trigonal ScAl$_{2}$N$_{3}$ (P3m1), [0001] axis strained uniaxially by +3% by GLLB-SC (remark: doubtful) => direction-averaged hole mass m$_{h}$ (harmonic mean) 1.017 mₑ
ilmenite magnesium metastannate by LDA => direction-averaged hole mass m$_{h}$ (harmonic mean) 1.808 mₑ
tetragonal ordered AlAs$_{0.5}$Sb$_{0.5}$ (P-4m2), at 3 GPa by r²SCAN => direction-averaged hole mass m$_{h}$ (harmonic mean) 0.236 mₑ
antifluorite dilithium telluride, [111] axis strained uniaxially by -1.2% by PBE => direction-averaged hole mass m$_{h}$ (harmonic mean) 0.470 mₑ, strain energy per atom 0.592 meV per atom, uniaxial stress (tension positive) -0.604 GPa
tetragonal NaAgBr$_{2}$ (P4/mmm) by PBE => direction-averaged hole mass m$_{h}$ (harmonic mean) 0.651 mₑ, energy relative to the composition-weighted average of AgBr and NaBr in their Fm-3m forms 0.751 meV per atom
tetragonal SiS2 (I-42d) by PBEsol => direction-averaged hole mass m$_{h}$ (harmonic mean) 1.029 mₑ
CaO (burnt lime), +3.6% biaxial strain parallel to (001), zero out-of-plane strain by PBEsol => direction-averaged hole mass m$_{h}$ (harmonic mean) 0.840 mₑ, strain energy per atom 26.52 meV per atom, average in-plane stress (tensile positive) 8.130 GPa
cubic NaH (sodium hydride) (Fm-3m) by PBEsol+D3 => direction-averaged hole mass m$_{h}$ (harmonic mean) 1.380 mₑ
rhombohedral NaNCO (R3m), (0001) biaxial strain, ε = +0.75% by PBEsol => direction-averaged hole mass m$_{h}$ (harmonic mean) 2.475 mₑ, strain energy per atom 0.044 meV per atom, average in-plane stress (tensile positive) 0.282 GPa
fluorite calcium difluoride by PBE+D3(BJ) => direction-averaged hole mass m$_{h}$ (harmonic mean) 1.972 mₑ
B2NP (P-4m2), -0.5% biaxial strain in the (001) plane by GFN1-xTB (tight binding) => direction-averaged hole mass m$_{h}$ (harmonic mean) 0.438 mₑ, strain energy per atom 0.691 meV per atom, average in-plane stress (tensile positive) -2.551 GPa
cubic K$_{2}$MgZnF$_{6}$ (Fm-3m) by LDA (remark: doubtful) => direction-averaged hole mass m$_{h}$ (harmonic mean) 4.511 mₑ